Calculated properties

DFT (PBEsol) run on CsK2Cl3 [P-3m1, trigonal] finished: mean atomic volume = 33.6 Å³/atom
rev-vdW-DF2 run on SnSTe [C2/m], +1.6% biaxial strain in the (100) plane finished: mean atomic volume = 29.7 Å³/atom
r2SCAN+D3(BJ) run on Ir3P3I5Cl [P31m] finished: mean atomic volume = 24.9 Å³/atom
hybrid DFT (HSE06) run on LaNi2Ge2 [I4/mmm, tetragonal] finished: mean atomic volume = 17.2 Å³/atom